Computed values

Task: estimate the optB88-vdW//r²SCAN+rVV10 result for Co(CO)3(NO) adsorbed on amorphous SiO₂ with 4.1 OH/nm² (cell footprint 1.45 nm²) (remark: not checked against measurements; one patch of a glass that a learned potential made; the slab has a lower form).
Answer: energy change on adsorption of the intact molecule (negative if bound) -0.87 eV